With HISS, we obtain for V_O–N complex near the a-HfO2/a-In3GaZn2O8 interface (2.9 Å into the amorphous In3GaZn2O8 from interface 1) (remark: one site in one model; a metastable level in HSE06; the same calculation in HSE06 missed its lab check) a transition level above valence band of amorphous In3GaZn2O8 (+2/+1) of 2.17 eV, a transition level above valence band of amorphous In3GaZn2O8 (+1/0) of 2.11 eV and a transition level above valence band of amorphous In3GaZn2O8 (0/-1) of 1.71 eV.
Calculations on tin substituting for indium together with added hydrogen near the amorphous Al2O3/amorphous In3GaZn2O8 interface (0.0 Å into the amorphous Al2O3 from interface 1) with r²SCAN (remark: one site in one model; one charge is only metastable; the same calculation in HSE06 missed its lab check) yield a transition level above valence band of amorphous In3GaZn2O8 (+2/+1) of 2.58 eV.